Sn$_5$Rh$_3$Y$_2$ in Cmc2$_1$, #36, V$_{\mathrm{Rh}}^{0}$, under Rh-rich growth conditions, 4a site at x = 0, y = 0.11, z = 0.74 by r²SCAN → formation energy E$_f$ 1.6 eV
Co$_2$SrGe$_2$ in I4/mmm, #139, V$_{\mathrm{Co}}^{0}$, cobalt chemical potential at its upper limit by r²SCAN → formation energy E$_f$ 0.7 eV
Cu4O3 in I41/amd, neutral O vacancy, site 4a at 0 0.75 0.12, O-rich by r²SCAN → formation energy E$_f$ 2.8 eV
Ba2YAg5S6 in C2/m, neutral Ag vacancy, site 2a at 0 0 0, Ag-rich by r²SCAN → formation energy E$_f$ 0.7 eV
Ti2AlN in R3m, neutral Ti vacancy, site 3a at 0 0 0.22, Ti-rich by r²SCAN → formation energy E$_f$ 3.5 eV
Dy2CuB8O16 in P2_1/c, #14, neutral oxygen vacancy, 4e site (0.23, 0.09, 0.35), under O-rich conditions by r²SCAN → formation energy E$_f$ 5.2 eV
4H-barium ruthenate in P6$_3$/mmc, #194, V$_{\mathrm{O}}^{0}$, O-rich environment, lattice site 6h, frac. coords 0.82 0.64 0.25 by r²SCAN → formation energy E$_f$ 3.3 eV
cobalt monoboride (CoB) in Pnma, #62, V$_{\mathrm{Co}}^{0}$, cobalt chemical potential at its upper limit by r²SCAN → formation energy E$_f$ 1.5 eV
YNiIn2 in Cmcm, neutral In vacancy, In-rich by r²SCAN → formation energy E$_f$ 2.3 eV
Ca2Cu2Ag in C2/c, neutral Ag vacancy, Ag-rich by r²SCAN (remark: ends as Cu on Ag's site beside a vacancy of Cu) → formation energy E$_f$ 0.9 eV
In$_4$Bi$_2$S$_9$ in P2$_1$/m, #11, V$_{\mathrm{S}}^{0}$, lattice site 2e, (x, y, z) = (0.37, 0.25, 0.26), at the S-rich chemical potential by r2SCAN+rVV10 → formation energy E$_f$ 2.0 eV
NiCo$_3$Si$_8$ in Pm$\bar{3}$m, #221, V$_{\mathrm{Co}}^{0}$, cobalt chemical potential at its upper limit by r²SCAN → formation energy E$_f$ 2.4 eV
zinc cyanamide (ZnCN$_2$) in I$\bar{4}$2d, #122, V$_{\mathrm{Zn}}^{0}$, zinc chemical potential at its upper limit by r²SCAN → formation energy E$_f$ 5.3 eV
NiScC$_2$ in P4/nmm, #129, V$_{\mathrm{C}}^{0}$, C-rich chemical potential, lattice site 2c, frac. coords. [0.25, 0.25, 0.65] by r²SCAN → formation energy E$_f$ 1.1 eV
TaSr$_6$O$_8$ in Fm$\bar{3}$m, #225, V$_{\mathrm{O}}^{0}$, lattice site 24e, (x, y, z) = (0.2, 0, 0), at the O-rich chemical potential by r²SCAN → formation energy E$_f$ 6.5 eV
GaCd$_2$AgS$_4$ in Pmn2$_1$, #31, V$_{\mathrm{Ag}}^{0}$, silver chemical potential at its upper limit by r²SCAN → formation energy E$_f$ 1.4 eV
Mo$_2$SbS$_2$ in P2$_1$/m, #11, V$_{\mathrm{Sb}}^{0}$, antimony chemical potential at its upper limit by r²SCAN → formation energy E$_f$ 1.8 eV
Ba$_3$Ge$_2$B$_6$O$_{16}$ in P$\bar{1}$, #2, V$_{\mathrm{O}}^{0}$, Wyckoff position 2i (0.29, 0.96, 0.68), O-rich limit by r²SCAN → formation energy E$_f$ 3.9 eV
CoCu$_2$Sr$_2$O$_2$S$_2$ in I4/mmm, #139, V$_{\mathrm{O}}^{0}$, oxygen chemical potential at its upper limit by r²SCAN → formation energy E$_f$ 4.7 eV
magnesium pyrosulfate (MgS$_2$O$_7$) in P$\bar{1}$, #2, V$_{\mathrm{S}}^{0}$, Wyckoff position 2i (0.0, 0.64, 0.27), S-rich limit by r²SCAN → formation energy E$_f$ 8.2 eV
ZrVGe in I4/mmm, neutral Ge vacancy, Ge-rich by r²SCAN → formation energy E$_f$ 4.1 eV
alpha-triphosphorus pentanitride in C2/c, #15, V$_{\mathrm{N}}^{0}$, under N-rich growth conditions, 4a site at x = 0, y = 0, z = 0 by r²SCAN → formation energy E$_f$ 2.6 eV
ordered Hf$_{0.5}$Ti$_{0.5}$O$_2$ in P$\bar{1}$, #2, V$_{\mathrm{O}}^{0}$, Wyckoff position 2i (0.29, 0.04, 0.38), O-rich limit by r²SCAN → formation energy E$_f$ 5.7 eV
MoCaSiO$_5$ in C2/c, #15, V$_{\mathrm{Si}}^{0}$, silicon chemical potential at its upper limit by r2SCAN+U → formation energy E$_f$ 6.6 eV